## alpha-quartz silicon dioxide, boron in an interstitial position, charge +2, spin 1/2, about C1 symmetry, nucleus: O with 2 Si at 1.61 to 1.62 Å, 3.14 Å from the atom with the most spin
PBEsol on HSE06 geometries results
remark: this charge is never the stable one
¹⁷O isotropic hyperfine coupling constant: -17.2 MHz
anisotropic ¹⁷O hyperfine coupling constant b (A∥ = a + 2b): -2.11 MHz
¹⁷O CQ: -5.07 MHz
spin density integrated over the atom's Voronoi cell: 0.025 electrons